Computed values

Compound & Case & Functional & Remark & Quadrupole coupling C_Q of ¹⁷O [MHz] & Field-gradient asymmetry η \\
\hline
amorphous InGaZnO4 (cooled at 3 K/ps) & O atom (bonded to 3 In and 1 Ga; to 2 In and 1 Ga without the defect; 2.57 Å from the defect) at interstitial H (charge -1; as a hydroxyl; nearest metals Ga at 2.4 Å, Zn at 2.5 Å, Zn at 2.6 Å, In at 2.7 Å and In at 2.8 Å) & DFT-r2SCAN & such values missed their lab check; a learned potential made the glass; metals trap two of the electrons, and in HSE06 such forms are almost never as stable as charge +1; includes a lasting rearrangement of the glass & 3.79 & 0.83 \\